Calculated properties

## Bi$_{4}$Sb$_{3}$AsSe$_{6}$Te$_{6}$ (space group Pm)
HSE06+D3(BJ) results
remark: doubtful: it includes the strain energy of another functional's geometry
alloy formation enthalpy from the Cm parent compounds Bi$_{2}$Sb$_{2}$Se$_{3}$Te$_{3}$ and Bi$_{2}$As$_{2}$Se$_{3}$Te$_{3}$: 1.861 meV/atom

## Bi$_{2}$SbAsSe$_{3}$Te$_{3}$ (space group Pm)
PBE+D3(BJ) results
alloy formation enthalpy from the Cm parent compounds Bi$_{2}$Sb$_{2}$Se$_{3}$Te$_{3}$ and Bi$_{2}$As$_{2}$Se$_{3}$Te$_{3}$: 2.992 meV/atom